Relaxed structures from a DFT study of the etch step (*O)SiCl3 + HCl(g) + H2O(g) → *OH + H2O(g) + SiCl4(g) (HCl breaking the last Si-O back bond, with H2O as the proton's relay; once the site has reacted with 2 HCl) on α-cristobalite SiO2(101) with 4.9 single silanols per nm²

They can include metastable forms, forms that only their symmetry keeps from distorting, and reference structures, such as a clean host or a free molecule. Many lattices were held, and may come from another functional. Learned potentials proposed many of the starting structures, and made any amorphous part.

A slab (4 Cl, 20 H, 64 O and 32 Si atoms), relaxed in r2SCAN+rVV10 with the first 40 atoms held:
120
Lattice="12.8567 0 0 -2.0524 12.6918 0 0 0 25" pbc="T T F"
H 7.08 2.814 6
H 3.353 5.987 6
H -0.375 9.16 6
H 8.755 12.333 6
H 1.73 0.184 6.474
H 10.859 3.357 6.474
H 7.132 6.53 6.474
H 3.405 9.703 6.474
O 5.86 1.102 7.332
O 2.133 4.275 7.332
O 11.262 7.448 7.332
O 7.535 10.621 7.332
Si 6.589 2.542 7.355
Si 2.862 5.715 7.355
Si -0.866 8.888 7.355
Si 8.264 12.061 7.355
Si 2.254 0.295 7.843
O 9.267 0.518 7.774
Si 11.383 3.467 7.843
O 5.539 3.691 7.774
Si 7.656 6.64 7.843
O 1.812 6.864 7.774
Si 3.929 9.813 7.843
O 10.941 10.037 7.774
O 0 2.816 7.898
O 9.129 5.989 7.898
O 5.402 9.162 7.898
O 1.675 12.335 7.898
Si 5.232 0.017 8.345
O 2.383 1.84 8.29
Si 1.505 3.19 8.345
O 11.512 5.013 8.29
Si 10.634 6.363 8.345
O 7.785 8.186 8.29
Si 6.907 9.536 8.345
O 4.058 11.358 8.29
O 7.806 2.577 8.414
O 4.078 5.75 8.414
O 0.351 8.923 8.414
O 9.481 12.096 8.414
Si 5.379 4.894 8.849
Si 10.777 11.236 8.841
Si 9.106 1.716 8.853
O 10.409 2.669 8.868
O 6.68 5.849 8.862
Si 1.652 8.065 8.852
O 2.952 9.025 8.862
O -0.779 12.195 8.862
O 1.532 3.864 9.811
O 10.63 7.051 9.808
O 6.967 10.166 9.821
O 5.254 0.623 9.852
O 5.2 4.298 10.336
O 1.478 7.483 10.348
O 10.547 10.628 10.315
O 8.932 1.101 10.358
H 5.545 12.063 10.85
O 1.527 11.772 11.159
Si 4.486 0.428 11.269
O 0.07 2.315 11.309
Si 0.876 3.717 11.271
O 9.091 5.57 11.292
Si 9.958 6.932 11.271
O 5.391 8.651 11.328
Si 6.237 10.021 11.253
O 5.234 11.307 11.373
O 3.574 1.728 11.586
O -0.106 4.955 11.581
O 9.009 8.194 11.598
Si 9.491 1.516 11.838
Si 5.714 4.581 11.849
Si 11.036 10.916 11.825
Si 1.954 7.771 11.873
O 9.639 3.109 11.952
O -1.596 12.501 12.046
O 10.921 0.838 12.149
O 7.175 3.949 12.097
O 5.811 6.164 12.131
O 2.058 9.363 12.141
O -0.403 10.193 12.091
O 3.405 7.139 12.163
Si 8.712 4.39 12.331
Si 1.123 10.668 12.28
Si 12.489 1.163 12.351
O 2.046 3.715 12.389
O 11.141 6.892 12.37
Si 4.957 7.51 12.406
O 7.361 10.069 12.401
H 4.164 12.316 12.371
O 5.504 0.278 12.525
Si 3.38 2.865 12.729
Si -0.384 6.065 12.739
O 4.662 3.836 12.832
Si 8.721 9.273 12.784
O 8.415 0.934 12.904
O 0.884 7.059 12.854
O 9.942 10.337 12.854
O 1.246 11.321 13.776
O -0.053 1.602 13.892
O 8.925 4.815 13.871
O 5.17 8.043 13.916
H 2.093 11.744 13.972
H 0.859 1.871 14.089
O 3.02 2.196 14.173
H 9.818 5.007 14.187
O -0.746 5.352 14.153
H 6.072 8.138 14.248
O 8.471 8.547 14.199
Si 8.131 0.752 14.479
H -0.064 4.884 14.64
H 3.737 1.855 14.716
Cl 5.357 11.583 14.825
H -0.258 11.724 14.779
H 9.076 8.778 14.932
H -1.58 12.56 14.879
Cl 6.776 2.121 15.108
O -1.031 11.912 15.346
Cl 9.848 1.005 15.517
H 11.117 10.675 15.808
Cl 10.546 9.548 16.355

A slab (18 H, 63 O and 31 Si atoms), relaxed in r2SCAN+rVV10 with the first 40 atoms held:
112
Lattice="12.8567 0 0 -2.0524 12.6918 0 0 0 25" pbc="T T F"
H 7.08 2.814 6
H 3.353 5.987 6
H -0.375 9.16 6
H 8.755 12.333 6
H 1.73 0.184 6.474
H 10.859 3.357 6.474
H 7.132 6.53 6.474
H 3.405 9.703 6.474
O 5.86 1.102 7.332
O 2.133 4.275 7.332
O 11.262 7.448 7.332
O 7.535 10.621 7.332
Si 6.589 2.542 7.355
Si 2.862 5.715 7.355
Si -0.866 8.888 7.355
Si 8.264 12.061 7.355
Si 2.254 0.295 7.843
O 9.267 0.518 7.774
Si 11.383 3.467 7.843
O 5.539 3.691 7.774
Si 7.656 6.64 7.843
O 1.812 6.864 7.774
Si 3.929 9.813 7.843
O 10.941 10.037 7.774
O 0 2.816 7.898
O 9.129 5.989 7.898
O 5.402 9.162 7.898
O 1.675 12.335 7.898
Si 5.232 0.017 8.345
O 2.383 1.84 8.29
Si 1.505 3.19 8.345
O 11.512 5.013 8.29
Si 10.634 6.363 8.345
O 7.785 8.186 8.29
Si 6.907 9.536 8.345
O 4.058 11.358 8.29
O 7.806 2.577 8.414
O 4.078 5.75 8.414
O 0.351 8.923 8.414
O 9.481 12.096 8.414
Si 9.108 1.723 8.84
Si 10.779 11.238 8.849
O 10.408 2.678 8.867
Si 5.379 4.892 8.851
O 6.682 5.846 8.864
Si 1.652 8.066 8.853
O 2.955 9.019 8.866
O -0.774 12.192 8.865
O 5.271 0.636 9.844
O 1.515 3.849 9.816
O 10.655 7.017 9.82
O 6.915 10.153 9.833
O 8.94 1.142 10.343
O 5.191 4.294 10.341
O 1.449 7.494 10.35
O 10.562 10.662 10.342
O 0.036 2.222 11.25
O 9.089 5.456 11.231
Si 4.509 0.46 11.257
Si 0.831 3.637 11.254
Si 9.948 6.831 11.251
O 5.517 8.439 11.267
Si 6.208 9.906 11.27
O 1.681 11.729 11.263
O 3.424 1.666 11.432
O -0.185 4.853 11.564
O 8.977 8.077 11.565
O 5.066 11 11.585
Si 9.449 1.456 11.839
Si 5.642 4.482 11.885
Si 1.918 7.717 11.886
Si 11.045 10.896 11.869
H 5.384 11.852 11.915
O 9.573 3.034 12.129
O 7.128 3.884 12.139
O 3.378 7.086 12.133
O -0.358 10.248 12.103
O 10.87 0.804 12.215
O -1.661 12.47 12.201
Si 8.658 4.355 12.341
O 5.735 6.034 12.292
O 2.031 9.285 12.254
Si 12.441 1.159 12.391
O 1.986 3.664 12.389
O 11.092 6.803 12.397
Si 4.931 7.433 12.403
O 7.383 10.022 12.388
Si 1.182 10.651 12.365
O 5.483 0.574 12.55
H 6.403 0.876 12.51
Si 3.278 2.719 12.661
Si -0.426 5.956 12.729
Si 8.71 9.17 12.734
O 8.286 0.731 12.755
O 4.592 3.655 12.798
O 0.842 6.953 12.83
O 9.974 10.177 12.846
H 8.537 0.476 13.649
O 8.903 4.962 13.832
O -0.142 1.795 13.862
O 5.104 8.076 13.879
O 1.328 11.311 13.853
O 2.902 1.932 14.042
H 0.787 1.778 14.145
H 9.826 4.965 14.129
O -0.783 5.219 14.139
O 8.368 8.429 14.143
H 3.316 1.07 14.181
H 6.008 8.232 14.183
H 8.782 7.577 14.322
H 2.181 11.174 14.275
H -0.314 4.405 14.355

A slab (4 Cl, 20 H, 64 O and 32 Si atoms), relaxed in r2SCAN+rVV10 with the first 40 atoms held:
120
Lattice="12.8567 0 0 -2.0524 12.6918 0 0 0 25" pbc="T T F"
H 7.08 2.814 6
H 3.353 5.987 6
H -0.375 9.16 6
H 8.755 12.333 6
H 1.73 0.184 6.474
H 10.859 3.357 6.474
H 7.132 6.53 6.474
H 3.405 9.703 6.474
O 5.86 1.102 7.332
O 2.133 4.275 7.332
O 11.262 7.448 7.332
O 7.535 10.621 7.332
Si 6.589 2.542 7.355
Si 2.862 5.715 7.355
Si -0.866 8.888 7.355
Si 8.264 12.061 7.355
Si 2.254 0.295 7.843
O 9.267 0.518 7.774
Si 11.383 3.467 7.843
O 5.539 3.691 7.774
Si 7.656 6.64 7.843
O 1.812 6.864 7.774
Si 3.929 9.813 7.843
O 10.941 10.037 7.774
O 0 2.816 7.898
O 9.129 5.989 7.898
O 5.402 9.162 7.898
O 1.675 12.335 7.898
Si 5.232 0.017 8.345
O 2.383 1.84 8.29
Si 1.505 3.19 8.345
O 11.512 5.013 8.29
Si 10.634 6.363 8.345
O 7.785 8.186 8.29
Si 6.907 9.536 8.345
O 4.058 11.358 8.29
O 7.806 2.577 8.414
O 4.078 5.75 8.414
O 0.351 8.923 8.414
O 9.481 12.096 8.414
Si 9.103 1.715 8.848
Si 1.656 8.068 8.849
Si 10.776 11.235 8.848
O 10.407 2.67 8.872
Si 5.379 4.892 8.854
O 6.682 5.847 8.865
O 2.954 9.029 8.863
O -0.777 12.193 8.863
O 5.297 0.616 9.843
O 1.505 3.902 9.803
O 10.599 7.005 9.826
O 6.971 10.202 9.798
O 8.912 1.078 10.338
O 5.204 4.3 10.345
O 10.556 10.645 10.333
O 1.507 7.495 10.351
H 5.334 11.941 10.806
Si 4.558 0.464 11.277
O 0.202 2.242 11.271
Si 0.933 3.689 11.294
Si 10.031 6.918 11.335
Si 6.296 10.023 11.252
O 1.655 11.774 11.252
O 5.616 8.566 11.361
O 5.163 11.189 11.39
O 3.581 1.736 11.491
O 9.221 5.529 11.515
O -0.109 4.843 11.744
O 9.05 8.152 11.669
Si 9.533 1.389 11.804
Si -1.739 10.86 11.836
Si 5.749 4.513 11.86
Si 2.06 7.759 11.856
O 11.006 0.759 11.985
O 9.663 2.977 12.034
O 7.226 3.878 12.038
O -0.302 10.147 11.992
O 3.525 7.139 12.077
O -1.5 12.442 12.116
O 5.883 6.08 12.208
O 2.144 9.336 12.198
Si 12.551 1.095 12.282
O 11.305 6.976 12.325
O 7.483 10.207 12.325
Si 1.206 10.645 12.317
O 2.134 3.737 12.369
Si 8.749 4.269 12.398
Si 5.07 7.463 12.423
O 5.608 0.521 12.503
H 4.161 12.457 12.561
Si 3.412 2.803 12.703
O 4.723 3.737 12.844
Si -0.284 6.087 12.776
O 1.033 7.005 12.847
Si 8.742 9.297 12.796
O 8.567 0.696 12.905
O 10.062 10.243 12.887
O -0.139 1.653 13.823
O 1.329 11.335 13.788
O 5.224 8.006 13.934
O 9.017 4.466 13.988
H 0.778 1.741 14.137
O 2.996 2.03 14.078
H 6.121 8.215 14.241
O 8.257 8.677 14.197
H 3.507 1.243 14.305
O -0.587 5.518 14.281
Si 8.415 0.301 14.46
H 9.153 5.336 14.472
H 11.611 2.624 14.557
H 10.244 3.617 14.613
H 1.327 10.758 14.556
H 11.727 4.256 14.697
H 8.857 8.079 14.712
Cl 5.229 11.334 14.666
H 11.593 6.084 14.795
O 11.167 3.412 14.985
Cl 8.191 12.634 15.258
Cl 7.543 1.832 15.446
Cl 9.992 6.707 15.623

A slab (3 Cl, 17 H, 63 O and 32 Si atoms), relaxed in r2SCAN+rVV10 with the first 40 atoms held:
115
Lattice="12.8567 0 0 -2.0524 12.6918 0 0 0 25" pbc="T T F"
H 7.08 2.814 6
H 3.353 5.987 6
H -0.375 9.16 6
H 8.755 12.333 6
H 1.73 0.184 6.474
H 10.859 3.357 6.474
H 7.132 6.53 6.474
H 3.405 9.703 6.474
O 5.86 1.102 7.332
O 2.133 4.275 7.332
O 11.262 7.448 7.332
O 7.535 10.621 7.332
Si 6.589 2.542 7.355
Si 2.862 5.715 7.355
Si -0.866 8.888 7.355
Si 8.264 12.061 7.355
Si 2.254 0.295 7.843
O 9.267 0.518 7.774
Si 11.383 3.467 7.843
O 5.539 3.691 7.774
Si 7.656 6.64 7.843
O 1.812 6.864 7.774
Si 3.929 9.813 7.843
O 10.941 10.037 7.774
O 0 2.816 7.898
O 9.129 5.989 7.898
O 5.402 9.162 7.898
O 1.675 12.335 7.898
Si 5.232 0.017 8.345
O 2.383 1.84 8.29
Si 1.505 3.19 8.345
O 11.512 5.013 8.29
Si 10.634 6.363 8.345
O 7.785 8.186 8.29
Si 6.907 9.536 8.345
O 4.058 11.358 8.29
O 7.806 2.577 8.414
O 4.078 5.75 8.414
O 0.351 8.923 8.414
O 9.481 12.096 8.414
Si 10.778 11.238 8.845
Si 9.103 1.718 8.854
O 10.408 2.67 8.873
Si 5.376 4.893 8.851
O 6.68 5.848 8.864
Si 1.651 8.065 8.851
O 2.954 9.022 8.864
O -0.774 12.19 8.865
O 5.281 0.61 9.847
O 1.529 3.888 9.801
O 10.649 7.033 9.813
O 6.97 10.15 9.831
O 5.184 4.305 10.341
O 1.461 7.492 10.346
O 10.55 10.65 10.329
O 8.9 1.128 10.363
H 5.412 11.945 10.913
O 9.164 5.433 11.249
Si 4.543 0.452 11.282
O 0.213 2.212 11.255
Si 0.916 3.669 11.277
Si 9.998 6.821 11.269
O 5.491 8.532 11.335
Si 6.257 9.949 11.266
O 1.662 11.745 11.265
O 5.188 11.164 11.439
O 3.554 1.712 11.503
O -0.138 4.839 11.635
O 8.987 8.039 11.616
Si 9.53 1.411 11.837
Si 11.097 10.874 11.834
Si 5.705 4.505 11.862
Si 1.96 7.715 11.872
O 10.999 0.78 11.967
O 7.183 3.88 12.046
O -0.327 10.156 12.013
O 3.419 7.063 12.089
O 9.611 2.985 12.167
O 5.825 6.075 12.233
O 2.092 9.289 12.232
O -1.55 12.437 12.168
Si 12.535 1.127 12.33
Si 8.709 4.316 12.332
Si 1.191 10.625 12.331
O 2.102 3.728 12.374
O 11.162 6.808 12.382
Si 4.955 7.43 12.403
O 7.415 10.007 12.401
O 5.599 0.523 12.505
H 4.143 12.456 12.585
Si 3.373 2.787 12.71
Si 8.766 9.178 12.742
O 4.685 3.726 12.842
Si -0.359 5.975 12.784
O 0.903 6.983 12.844
O 10.024 10.188 12.84
O 8.584 0.636 12.91
O -0.208 1.709 13.835
O 8.995 4.861 13.839
O 1.336 11.315 13.801
O 5.076 8.003 13.915
O 2.997 2.022 14.096
H 8.712 5.755 14.065
H 0.68 1.899 14.169
H 5.956 8.237 14.231
O 8.545 8.391 14.16
H 3.457 1.191 14.271
O -0.528 5.343 14.26
H 11.512 4.862 14.431
Si 8.512 0.249 14.468
H 1.391 10.73 14.562
Cl 5.148 11.418 14.744
H 8.8 8.854 14.963
Cl 8.267 12.32 15.149
Cl 7.905 1.857 15.527

A slab (4 Cl, 20 H, 64 O and 32 Si atoms), relaxed in r2SCAN+rVV10 with the first 40 atoms held:
120
Lattice="12.8567 0 0 -2.0524 12.6918 0 0 0 25" pbc="T T F"
H 7.08 2.814 6
H 3.353 5.987 6
H -0.375 9.16 6
H 8.755 12.333 6
H 1.73 0.184 6.474
H 10.859 3.357 6.474
H 7.132 6.53 6.474
H 3.405 9.703 6.474
O 5.86 1.102 7.332
O 2.133 4.275 7.332
O 11.262 7.448 7.332
O 7.535 10.621 7.332
Si 6.589 2.542 7.355
Si 2.862 5.715 7.355
Si -0.866 8.888 7.355
Si 8.264 12.061 7.355
Si 2.254 0.295 7.843
O 9.267 0.518 7.774
Si 11.383 3.467 7.843
O 5.539 3.691 7.774
Si 7.656 6.64 7.843
O 1.812 6.864 7.774
Si 3.929 9.813 7.843
O 10.941 10.037 7.774
O 0 2.816 7.898
O 9.129 5.989 7.898
O 5.402 9.162 7.898
O 1.675 12.335 7.898
Si 5.232 0.017 8.345
O 2.383 1.84 8.29
Si 1.505 3.19 8.345
O 11.512 5.013 8.29
Si 10.634 6.363 8.345
O 7.785 8.186 8.29
Si 6.907 9.536 8.345
O 4.058 11.358 8.29
O 7.806 2.577 8.414
O 4.078 5.75 8.414
O 0.351 8.923 8.414
O 9.481 12.096 8.414
Si 5.372 4.892 8.849
Si 1.655 8.067 8.849
Si 9.103 1.717 8.85
O 10.405 2.674 8.873
O 6.683 5.84 8.867
O 2.955 9.026 8.862
Si 10.779 11.237 8.855
O -0.775 12.193 8.861
O 5.294 0.616 9.845
O 1.526 3.89 9.801
O 10.63 7.004 9.828
O 6.975 10.166 9.82
O 5.136 4.302 10.331
O 1.493 7.487 10.345
O 8.901 1.11 10.35
O 10.573 10.674 10.353
H 5.336 11.861 10.757
O 0.179 2.222 11.24
O 1.648 11.716 11.181
Si 4.538 0.412 11.266
Si 0.92 3.66 11.276
Si 10.016 6.876 11.312
O 5.562 8.512 11.335
Si 6.279 9.955 11.262
O 9.158 5.501 11.4
O 5.177 11.153 11.398
O 3.554 1.666 11.53
O 9.045 8.119 11.645
O -0.114 4.838 11.667
Si 9.504 1.401 11.83
Si 5.685 4.482 11.843
O 7.164 3.833 11.944
Si 2.014 7.74 11.861
Si -1.763 10.903 11.873
O 10.974 0.783 12.002
O 9.605 2.987 12.122
O 3.472 7.1 12.1
O -0.327 10.198 12.076
O 5.84 6.04 12.231
O 2.123 9.318 12.19
O -1.556 12.473 12.199
Si 12.511 1.151 12.337
Si 8.659 4.283 12.319
Si 1.205 10.641 12.317
O 2.111 3.702 12.365
O 11.221 6.862 12.385
Si 5.019 7.426 12.418
O 7.429 10.08 12.386
H 4.215 12.406 12.441
O 5.588 0.408 12.498
Si 3.374 2.757 12.719
O 4.69 3.691 12.84
Si -0.31 6.01 12.768
O 0.958 7.003 12.83
Si 8.751 9.235 12.798
O 8.521 0.674 12.898
O 10.022 10.234 12.881
O -0.221 1.796 13.823
O 1.35 11.309 13.797
O 8.785 4.635 13.914
O 5.182 7.996 13.92
O 2.971 2.016 14.111
H 0.68 1.887 14.171
O -0.539 5.33 14.229
H 6.076 8.173 14.247
O 8.356 8.552 14.207
H 2.223 11.257 14.201
H 3.362 1.15 14.279
H 8.926 5.529 14.287
Si 8.349 0.341 14.464
Cl 5.199 11.342 14.709
H 9.807 3.846 14.824
H 11.833 5.934 14.841
H 8.999 8.061 14.754
H 11.389 3.868 14.976
Cl 10.152 0.061 15.324
Cl 7.389 1.882 15.358
O 10.56 3.774 15.512
H 10.447 4.734 15.921
Cl 10.112 6.569 15.931

A slab (3 Cl, 17 H, 63 O and 32 Si atoms), relaxed in r2SCAN+rVV10 with the first 40 atoms held:
115
Lattice="12.8567 0 0 -2.0524 12.6918 0 0 0 25" pbc="T T F"
H 7.08 2.814 6
H 3.353 5.987 6
H -0.375 9.16 6
H 8.755 12.333 6
H 1.73 0.184 6.474
H 10.859 3.357 6.474
H 7.132 6.53 6.474
H 3.405 9.703 6.474
O 5.86 1.102 7.332
O 2.133 4.275 7.332
O 11.262 7.448 7.332
O 7.535 10.621 7.332
Si 6.589 2.542 7.355
Si 2.862 5.715 7.355
Si -0.866 8.888 7.355
Si 8.264 12.061 7.355
Si 2.254 0.295 7.843
O 9.267 0.518 7.774
Si 11.383 3.467 7.843
O 5.539 3.691 7.774
Si 7.656 6.64 7.843
O 1.812 6.864 7.774
Si 3.929 9.813 7.843
O 10.941 10.037 7.774
O 0 2.816 7.898
O 9.129 5.989 7.898
O 5.402 9.162 7.898
O 1.675 12.335 7.898
Si 5.232 0.017 8.345
O 2.383 1.84 8.29
Si 1.505 3.19 8.345
O 11.512 5.013 8.29
Si 10.634 6.363 8.345
O 7.785 8.186 8.29
Si 6.907 9.536 8.345
O 4.058 11.358 8.29
O 7.806 2.577 8.414
O 4.078 5.75 8.414
O 0.351 8.923 8.414
O 9.481 12.096 8.414
Si 5.375 4.893 8.849
Si 10.78 11.238 8.849
Si 9.104 1.719 8.854
O 10.407 2.672 8.871
O 6.68 5.846 8.864
Si 1.651 8.064 8.85
O 2.954 9.022 8.863
O -0.776 12.193 8.862
O 5.271 0.615 9.848
O 1.515 3.879 9.804
O 10.669 7.033 9.811
O 6.971 10.141 9.837
O 5.163 4.311 10.338
O 1.46 7.481 10.341
O 10.565 10.66 10.34
O 8.906 1.134 10.366
H 5.479 11.958 10.868
O 9.102 5.506 11.239
O 1.599 11.726 11.182
Si 4.507 0.414 11.265
O 0.124 2.25 11.265
Si 0.88 3.682 11.273
Si 9.989 6.861 11.258
O 5.436 8.551 11.321
Si 6.245 9.944 11.266
O 5.224 11.207 11.425
O 3.547 1.684 11.541
O -0.145 4.88 11.619
O 9.016 8.117 11.562
Si 9.483 1.477 11.851
Si 5.677 4.521 11.859
Si 1.94 7.734 11.869
Si 11.067 10.917 11.858
O 7.159 3.901 12.031
O 10.927 0.812 12.074
O 9.61 3.063 12.104
O 3.39 7.076 12.122
O -0.365 10.207 12.107
O 5.794 6.092 12.231
O 2.078 9.316 12.175
O -1.601 12.486 12.163
Si 8.678 4.368 12.307
Si 1.173 10.646 12.321
Si 12.48 1.168 12.363
O 2.073 3.716 12.361
O 11.129 6.818 12.396
Si 4.929 7.45 12.409
O 7.369 9.964 12.432
H 4.178 12.364 12.42
O 5.551 0.365 12.504
Si 3.349 2.791 12.715
Si 8.758 9.194 12.741
O 4.659 3.735 12.835
Si -0.375 5.999 12.781
O 0.867 7.028 12.841
O 8.444 0.81 12.907
O 9.977 10.246 12.854
O 8.958 4.884 13.824
O 1.333 11.297 13.806
O -0.203 1.752 13.86
O 5.075 8.038 13.911
O 2.96 2.065 14.119
H 8.65 5.763 14.069
H 2.232 11.346 14.147
H 0.7 1.912 14.171
H 5.955 8.268 14.23
O 8.547 8.396 14.154
H 3.4 1.232 14.325
O -0.519 5.349 14.251
H 11.583 4.771 14.405
Si 8.15 0.664 14.482
H 9.218 8.514 14.831
Cl 5.232 11.545 14.828
Cl 6.908 2.123 15.115
Cl 9.884 0.757 15.515

A slab (4 Cl, 20 H, 64 O and 32 Si atoms), relaxed in r2SCAN+rVV10 with the first 40 atoms held:
120
Lattice="12.8567 0 0 -2.0524 12.6918 0 0 0 25" pbc="T T F"
H 7.08 2.814 6
H 3.353 5.987 6
H -0.375 9.16 6
H 8.755 12.333 6
H 1.73 0.184 6.474
H 10.859 3.357 6.474
H 7.132 6.53 6.474
H 3.405 9.703 6.474
O 5.86 1.102 7.332
O 2.133 4.275 7.332
O 11.262 7.448 7.332
O 7.535 10.621 7.332
Si 6.589 2.542 7.355
Si 2.862 5.715 7.355
Si -0.866 8.888 7.355
Si 8.264 12.061 7.355
Si 2.254 0.295 7.843
O 9.267 0.518 7.774
Si 11.383 3.467 7.843
O 5.539 3.691 7.774
Si 7.656 6.64 7.843
O 1.812 6.864 7.774
Si 3.929 9.813 7.843
O 10.941 10.037 7.774
O 0 2.816 7.898
O 9.129 5.989 7.898
O 5.402 9.162 7.898
O 1.675 12.335 7.898
Si 5.232 0.017 8.345
O 2.383 1.84 8.29
Si 1.505 3.19 8.345
O 11.512 5.013 8.29
Si 10.634 6.363 8.345
O 7.785 8.186 8.29
Si 6.907 9.536 8.345
O 4.058 11.358 8.29
O 7.806 2.577 8.414
O 4.078 5.75 8.414
O 0.351 8.923 8.414
O 9.481 12.096 8.414
Si 5.372 4.89 8.846
Si 1.647 8.065 8.845
Si 10.783 11.239 8.847
Si 9.104 1.723 8.86
O 10.41 2.67 8.871
O 6.677 5.847 8.866
O 2.957 9.016 8.865
O -0.775 12.195 8.862
O 5.278 0.631 9.841
O 1.528 3.89 9.798
O 10.697 7.026 9.813
O 6.964 10.085 9.864
O 5.147 4.27 10.316
O 1.409 7.485 10.326
O 10.578 10.664 10.339
O 8.909 1.175 10.39
H 5.616 12.014 10.923
O 0.158 2.228 11.229
O 9.169 5.428 11.191
O 1.66 11.708 11.175
Si 4.532 0.417 11.266
Si 0.895 3.67 11.263
Si 10.021 6.801 11.253
Si 6.281 9.959 11.325
O 5.382 8.635 11.491
O 5.316 11.267 11.462
O 3.547 1.664 11.557
O -0.144 4.852 11.62
O 9.036 8.051 11.564
Si 5.664 4.498 11.831
Si 1.925 7.717 11.841
Si 9.492 1.502 11.883
Si -1.758 10.912 11.853
O 7.145 3.881 12.003
O 3.37 7.022 12.006
O 10.946 0.847 12.062
O 5.784 6.082 12.137
O -0.325 10.215 12.084
O 9.583 3.074 12.231
O 2.103 9.29 12.171
O -1.594 12.48 12.179
Si 12.503 1.174 12.349
Si 8.639 4.396 12.324
Si 1.215 10.635 12.313
O 2.079 3.706 12.359
O 11.137 6.767 12.415
Si 4.884 7.396 12.404
H 4.232 12.412 12.405
O 5.584 0.39 12.5
O 7.439 9.948 12.464
Si 3.35 2.781 12.722
Si 8.821 9.148 12.726
O 4.656 3.731 12.831
Si -0.354 5.965 12.792
O 0.868 7.018 12.833
O 10.021 10.211 12.834
O 8.485 0.76 12.923
O 8.779 5.169 13.743
O -0.172 1.799 13.831
O 1.378 11.29 13.794
O 5.025 7.789 13.981
O 2.951 2.073 14.131
H 8.927 7.403 14.135
H 2.283 11.429 14.094
H 0.733 1.911 14.157
O 8.705 8.35 14.163
O -0.442 5.312 14.261
H 3.411 1.263 14.375
H 11.84 4.554 14.402
H 8.046 5.148 14.4
Si 8.244 0.564 14.5
H 5.235 6.985 14.519
Cl 5.15 11.524 14.81
Cl 7.188 2.114 15.238
H 6.052 8.675 15.222
H 7.617 8.572 15.256
Cl 10.012 0.395 15.46
Cl 6.46 5.72 15.722
O 6.796 8.509 15.853
H 6.711 7.433 15.976

A slab (3 Cl, 17 H, 63 O and 32 Si atoms), relaxed in r2SCAN+rVV10 with the first 40 atoms held:
115
Lattice="12.8567 0 0 -2.0524 12.6918 0 0 0 25" pbc="T T F"
H 7.08 2.814 6
H 3.353 5.987 6
H -0.375 9.16 6
H 8.755 12.333 6
H 1.73 0.184 6.474
H 10.859 3.357 6.474
H 7.132 6.53 6.474
H 3.405 9.703 6.474
O 5.86 1.102 7.332
O 2.133 4.275 7.332
O 11.262 7.448 7.332
O 7.535 10.621 7.332
Si 6.589 2.542 7.355
Si 2.862 5.715 7.355
Si -0.866 8.888 7.355
Si 8.264 12.061 7.355
Si 2.254 0.295 7.843
O 9.267 0.518 7.774
Si 11.383 3.467 7.843
O 5.539 3.691 7.774
Si 7.656 6.64 7.843
O 1.812 6.864 7.774
Si 3.929 9.813 7.843
O 10.941 10.037 7.774
O 0 2.816 7.898
O 9.129 5.989 7.898
O 5.402 9.162 7.898
O 1.675 12.335 7.898
Si 5.232 0.017 8.345
O 2.383 1.84 8.29
Si 1.505 3.19 8.345
O 11.512 5.013 8.29
Si 10.634 6.363 8.345
O 7.785 8.186 8.29
Si 6.907 9.536 8.345
O 4.058 11.358 8.29
O 7.806 2.577 8.414
O 4.078 5.75 8.414
O 0.351 8.923 8.414
O 9.481 12.096 8.414
Si 5.372 4.892 8.848
Si 9.105 1.721 8.851
O 10.409 2.673 8.872
O 6.68 5.841 8.866
Si 1.652 8.065 8.853
O 2.954 9.024 8.863
Si 10.779 11.238 8.853
O -0.775 12.192 8.862
O 1.543 3.887 9.797
O 10.662 7.007 9.826
O 6.961 10.15 9.831
O 5.277 0.609 9.85
O 5.129 4.292 10.325
O 1.474 7.489 10.347
O 8.909 1.145 10.366
O 10.56 10.681 10.352
H 5.416 11.923 10.837
O 0.152 2.213 11.199
Si 0.892 3.655 11.248
O 1.618 11.699 11.179
Si 4.512 0.395 11.265
O 9.11 5.49 11.283
Si 10.003 6.841 11.288
O 5.473 8.533 11.331
Si 6.247 9.945 11.266
O 5.191 11.183 11.419
O 3.532 1.652 11.537
O -0.151 4.835 11.593
O 9.045 8.105 11.598
Si 5.653 4.489 11.842
Si 9.482 1.477 11.852
Si 1.946 7.724 11.882
Si 11.051 10.909 11.88
O 7.13 3.846 11.978
O 10.94 0.842 12.072
O 3.406 7.091 12.14
O -0.372 10.21 12.105
O 9.578 3.056 12.161
O 5.783 6.054 12.211
O 2.061 9.302 12.22
O -1.61 12.478 12.215
Si 12.496 1.179 12.338
Si 8.622 4.358 12.319
Si 1.164 10.64 12.329
O 2.062 3.685 12.362
O 11.151 6.779 12.42
Si 4.956 7.432 12.417
O 7.388 10.024 12.406
H 4.185 12.367 12.428
O 5.556 0.368 12.506
Si 3.338 2.755 12.711
O 4.646 3.7 12.833
Si -0.359 5.939 12.773
O 0.873 6.985 12.829
Si 8.731 9.191 12.761
O 8.466 0.759 12.9
O 9.967 10.229 12.869
O -0.15 1.865 13.799
O 8.747 5.016 13.801
O 1.318 11.327 13.801
O 5.152 8.003 13.918
H 0.765 1.88 14.125
O 2.941 2.016 14.11
H -0.562 4.259 14.232
O -0.506 5.22 14.211
H 6.057 8.168 14.216
O 8.388 8.448 14.166
H 2.207 11.325 14.171
H 3.32 1.143 14.266
H 8.877 7.647 14.384
Si 8.224 0.61 14.479
H 8.523 4.459 14.553
Cl 5.23 11.55 14.864
Cl 7.073 2.151 15.141
Cl 9.984 0.647 15.47
